Computed values

## amorphous oxide with a metal composition of In:Ga:Zn = 2:1:1, O atom (bonded to 3 In and 1 Zn; 3.62 Å from the defect) at an O vacancy (charge +2; the missing O was bonded to 1 In, 1 Ga and 1 Zn; nearest metals Ga at 2.1 Å, Zn at 2.1 Å, In at 2.3 Å, In at 3.7 Å and In at 3.8 Å)
r2SCAN meta-GGA results
remark: such values missed their lab check; a learned potential made the glass
quadrupole coupling C_Q of ¹⁷O: 3.10 MHz
field-gradient asymmetry η: 0.65